Calculated properties

Formula, Symmetry, Case, Method, Remark, Result
cubic LiBa4Ta3O12, Im-3m, -, G0W0+BSE, -, binding energy of the first direct exciton 0.847 eV; energy of the lowest optically active exciton 4.171 eV; onset energy of strong light absorption (abs. coeff. 10/μm) 4.020 eV; optical reflectivity at a wavelength of 589 nm 13.22 %; RI at 589 nm 2.143
orthorhombic BaLi2Pd, Cmcm, -, PET-OMat-S (machine-learned potential), -, G_VRH 18.18 GPa; Young's modulus (Voigt–Reuss–Hill average) 43.44 GPa; Poisson's ratio (Voigt–Reuss–Hill average) 0.195; polycrystalline longitudinal elastic wave velocity vl 3.420 km/s; transverse wave speed cT in a polycrystalline solid 2.106 km/s; elastic-constant Debye temperature TD 233.2 K
monoclinic Sr2Ge3Se8, C2/m, -, LAK, doubtful: it includes the strain energy of another functional's geometry, formation energy -0.63 eV/atom
cubic Cu2Se, Pn-3m, -, WC, -, C11 63.66 GPa; C12 63.81 GPa; C44 -2.33 GPa
cubic KFeO3, Pm-3m, fixed KOsO3 cell, PBEsol+DMFT, -, largest local d moment surviving at long times in the paramagnet 3.084 Bohr magnetons; largest unscreened (instantaneous) d-shell local moment 3.341 Bohr magnetons
tetragonal LiAgIn2Se4, I-4, (100) in-plane biaxial strain of +1%, AM05, -, harmonic mean of the directional hole effective masses 0.353 m_e
tetragonal V2Mn, I4/mmm, -, LDA, -, cell volume per atom 11.5 Å³/atom
monoclinic C5FeO5, C2/c, pressure: 6 GPa, M06-SX, -, computed band gap 5.04 eV
Cs3Rb2AuSbP, R3m, -, HSE06, -, computed band gap 1.53 eV
hexagonal Zr6PdSe2, P-62m, -, SCAN, -, computed band gap 0.00 eV
monoclinic Ba2LaTaO6, P2_1/c, -, PBEsol, -, harmonic mean of the directional hole effective masses 1.492 m_e
hexagonal Ti2MoTe6, P-6m2, -, rev-vdW-DF2, -, formation energy -0.47 eV/atom
cubic Ag3TlZrS4, P-43m, fixed Ag3TlTiS4 cell, PET-OMAD-S (machine-learned potential), -, C11 78.69 GPa; C12 39.44 GPa; C44 -3.89 GPa
hexagonal WNb2S6, P-6m2, pressure: 1 GPa, mTASK, -, N(E) within ~0.2 eV of EF 0.533 states/eV per atom
tetragonal RhCu, I4_1/amd, -, MACE-MPA-0 (machine-learned potential), -, incompressibility 174 GPa
tetragonal Mo3Si2, P4/mbm, -, r2SCAN+D3(BJ), -, N(E) within ~0.2 eV of EF 0.581 states/eV per atom